Cd2SSe (R3m), neutral Cd vacancy (site 2 of 8), 48-atom cell, from the pure elements | DFT (PBEsol) | formation energy 3.68 eV
PtNi5GeSi5 (Pm), neutral Ni vacancy (site 4 of 5), 24-atom cell, from the pure elements | DFT-LDA (remark: doubtful: it includes the strain energy of another functional's geometry) | formation energy 1.65 eV
orthorhombic ZnAu3Ba4 (Pmm2, orthorhombic), neutral gold on the zinc site, 32-atom cell, from the pure elements | vdW-DF3-opt2 (remark: doubtful: it includes the strain energy of another functional's geometry) | formation energy -1.06 eV
Cr8Ru (I4/mmm), neutral Cr vacancy (8-fold site), 27-atom cell, Ru-rich | HSE06 hybrid DFT (remark: doubtful: it includes the strain energy of another functional's geometry) | formation energy 3.36 eV
monoclinic NbTiHfSi6 (Cm, monoclinic), neutral missing silicon atom (next to 4 Hf, 4 Si and 1 Ti), 36-atom cell, from the pure elements | SevenNet-0 (machine-learned potential) | formation energy 1.15 eV
tetragonal Al2GaCr (I4/mmm, tetragonal), neutral aluminum on the gallium site, 32-atom cell, from the pure elements | optB88-vdW (remark: doubtful: it includes the strain energy of another functional's geometry) | formation energy -0.18 eV
orthorhombic IrSc3O (Cmcm, orthorhombic), neutral missing scandium atom (15-fold site), 30-atom cell, from the pure elements | r2SCAN meta-GGA | formation energy 2.49 eV
monoclinic ZnHg2STe2 (Cm, monoclinic), neutral mercury on the tellurium site (site 3 of 4), 36-atom cell, from the pure elements | DFT (PBEsol) | formation energy 1.20 eV
FrCu3S2 (P-3m1), neutral S-on-Cu antisite, 36-atom cell, from the pure elements | DFT (PBEsol) | formation energy 1.13 eV
monoclinic Al3InSc3N7 (Cm, monoclinic), neutral oxygen in an interstitial position, 42-atom cell, from the pure elements | r²SCAN+D3(BJ) | formation energy 0.14 eV
tetragonal La2AsSe (P4/mmm, tetragonal), neutral selenium self-interstitial, 32-atom cell, from the pure elements | vdW-DF3-opt1 | formation energy 1.16 eV
monoclinic Y2La4O9 (Cm, monoclinic), neutral missing oxygen atom (site 9 of 9), 30-atom cell, from the pure elements | r2SCAN meta-GGA | formation energy 6.58 eV
rhombohedral Al4Ga3InP8 (R3m, rhombohedral), neutral gallium on the aluminum site (site 2 of 4), 48-atom cell, from the pure elements | DFT (PBEsol) | formation energy 0.34 eV
orthorhombic AlMn4Ge (Pmc21, orthorhombic), neutral germanium on the manganese site (next to 3 Al, 2 Ge and 7 Mn), 24-atom cell, from the pure elements | DFT (PBEsol) | formation energy 0.39 eV
orthorhombic GaIn4B2As7 (Imm2, orthorhombic), neutral missing boron atom, 28-atom cell, from the pure elements | PET-MAD-S 1.6+D3(BJ) (machine-learned potential) | formation energy 0.36 eV
NbCo2Pt (P4/mmm), neutral Co vacancy, 32-atom cell, from the pure elements | MACE-MPA-0 (machine-learned potential) | formation energy 1.64 eV
tetragonal InPd6Hf (P4/mmm, tetragonal), neutral indium on the palladium site (next to 4 In and 8 Pd), 32-atom cell, from the pure elements | PBEsol+SOC | formation energy -0.15 eV
tetragonal GaIn6As7 (I-4m2, tetragonal), neutral lithium in an interstitial position, 28-atom cell, from the pure elements | SOGGA (remark: doubtful: it includes the strain energy of another functional's geometry) | formation energy -0.25 eV
tetragonal Co2Fe9Mn (P4/mmm, tetragonal), neutral manganese on the iron site (site 4 of 4), 24-atom cell, from the pure elements | DFT (PBEsol) | formation energy 0.16 eV
Ga5AlAs3Sb3 (P3m1), neutral Al-on-Sb antisite (next to 1 Al and 3 Ga), 48-atom cell, from the pure elements | r2SCAN meta-GGA (remark: doubtful) | formation energy 1.47 eV
Pd2Te3 (R-3m), neutral Pd vacancy, 35-atom cell, Te-rich | r²SCAN+SOC (remark: doubtful: it includes the strain energy of another functional's geometry) | formation energy 0.03 eV
orthorhombic HgCaSrP2 (Cmc21, orthorhombic), neutral mercury on the calcium site, 30-atom cell, from the pure elements | r²SCAN+D3(BJ) | formation energy 3.51 eV
trigonal Ti2NbBa3O9 (P-3m1, trigonal), neutral niobium on the titanium site, 30-atom cell, from the pure elements | DFT (PBEsol) | formation energy 1.31 eV
rhombohedral GaIrCaBa (R3m, rhombohedral), neutral calcium on the barium site, 28-atom cell, from the pure elements | HSE06 hybrid DFT (remark: doubtful: it includes the strain energy of another functional's geometry) | formation energy -0.13 eV
Pb5S2SeTe2 (C2/m), neutral Se-on-Pb antisite (next to 2 S, 1 Se and 3 Te), 30-atom cell, from the pure elements | DFT-LDA (remark: doubtful: it includes the strain energy of another functional's geometry) | formation energy 1.67 eV
TaNbMo2S8 (Pmm2), neutral Mo vacancy (site 1 of 2), 24-atom cell, from the pure elements | r²SCAN+D3(BJ) | formation energy 6.98 eV
rhombohedral Cu3Pt5 (R-3m, rhombohedral), neutral missing platinum atom (site 2 of 3), 32-atom cell, Cu-rich | r2SCAN meta-GGA | formation energy 1.21 eV
Rb2LaBiSe4 (P2/m), neutral Rb-on-La antisite, 32-atom cell, from the pure elements | r2SCAN meta-GGA | formation energy 6.23 eV
trigonal AlGa7TeSe7 (P3m1, trigonal), neutral missing selenium atom (site 6 of 7), 48-atom cell, from the pure elements | DFT-LDA (remark: doubtful: it includes the strain energy of another functional's geometry) | formation energy 2.99 eV
tetragonal Pd5CoAs (P4/mmm, tetragonal), neutral missing palladium atom (12-fold site), 28-atom cell, from the pure elements | DFT (PBEsol) | formation energy 1.79 eV
HfGe (Fm-3m), neutral O interstitial, 32-atom cell, Ge-rich | r2SCAN meta-GGA (remark: doubtful) | formation energy -1.48 eV
trigonal BiRhBaO6 (P312, trigonal), neutral missing oxygen atom, 27-atom cell, from the pure elements | DFT-LDA (remark: doubtful: it includes the strain energy of another functional's geometry) | formation energy 1.84 eV